Simulation summary

formula  case  functional  remark  C 1s core ionization energy (relative to the vacuum level of the surface with no adsorbate, calibrated using one experimental peak) [eV]
fluorinated m-HfO2(-111) at a coverage of 18.3 F atoms nm⁻²  C atom (in CH3Al; bonded to 3 H and Al) of reacted AlHMe2 (split into CH3Al (on F) and CH4 (with no bond to the surface)), surface coverage 0.76 nm⁻²  HSE06 ΔSCF on r²SCAN+rVV10 geometries  its lab check passed, but had no case like this; the surface is metastable, as it has a lower form; other products may be lower  290.87